- SnTi2Se6 (R-3): DFT (PBEsol) (remark: doubtful: it includes the strain energy of another functional's geometry) formation energy per atom -0.75 eV atom⁻¹
- ZrYP2 (P4/mmm, #123): vdW-DF-cx formation energy per atom -1.57 eV atom⁻¹